DFT-r2SCAN predicts that Ta-substituted α-Ga2O3 (R-3c) ([Ta] = 2.6×10²¹ cm⁻³, 6.25% of Ga sites) (periodic array of neutral dopants, at the undoped r2SCAN lattice, site symmetry 3) (remark: not checked against measurements) has an interatomic distance from Ta averaged over its first nearest neighbors (1NN) of 2.079 Å, a minimum nearest-neighbor bond length d_min of Ta of 2.039 Å, a longest bond distance from Ta to its first coordination shell of 2.118 Å, a Ta off-center displacement of 0.01 Å, a magnetic moment per dopant atom of 1.69 μB and an average nearest-neighbor distance of the replaced atom in the undoped crystal of 1.999 Å.